Calculated properties

Calculations on a nonpolar o-phase (Pbcn) HfO2 (111) film with 5 layers of metal ions and vacuum on both sides (each surface loses 2 O per 48 Å² cell and gains 2 F per O lost, hkl referred to a 4.9 × 5.7 × 5.2 Å cell) with one-shot HSE06 on r2SCAN+rVV10 orbitals and geometries (remark: this method missed its lab check; the k-mesh can miss a band edge) yield an ionization energy from the bulk VBM averaged over both surfaces of 9.93 eV.
With HSE06 on r2SCAN+rVV10 geometries, we obtain for a t-Hf0.5Zr0.5O2 (110) slab in vacuum (P42/nmc, 2 cation layers) (clean symmetry-constrained slab with alternating Hf and Zr planes, indexed to a 3.6 Å × 3.6 Å × 5.2 Å cell) (remark: this method missed its lab check; keeps its phase only while its symmetry is held; the k-mesh can miss a band edge) an ionization energy from the bulk VBM averaged over both surfaces of 9.50 eV.
With r2SCAN+rVV10, we obtain for a free-standing (-111) slab of monoclinic (P21/c) ZrO2 with 5 cation layers (double-sided HCl adsorption, 3 per side per 44 Å² cell) (remark: not checked against measurements; sensitive to the arrangement of H; the k-mesh can miss a band edge) an ionisation energy I (mean of top and bottom faces) of 8.12 eV, an electron affinity averaged over both surfaces of 4.58 eV and a calculated electronic band gap (counting any surface states) of 3.54 eV.
With r2SCAN+rVV10, we obtain for the 4-cation-layer unsupported (101) slab of anatase TiO2 (space group I41/amd) (1 adsorbed H2O per face in a 2×1 cell (39 Å²)) (remark: the same calculation in HSE06 missed its lab check; sensitive to the arrangement of H; the k-mesh can miss a band edge) an ionization energy from the bulk VBM averaged over both surfaces of 7.19 eV.
Calculations on a cubic MgO (110) slab model (rock salt, Fm-3m, 7 cation layers, no substrate) (pristine surface) with HSE06 on r2SCAN+rVV10 geometries (remark: not checked against measurements; the k-mesh can miss a band edge) yield an ionisation energy I (mean of top and bottom faces) of 5.49 eV, an electron affinity averaged over both surfaces of 1.99 eV and a calculated electronic band gap (counting any surface states) of 3.49 eV.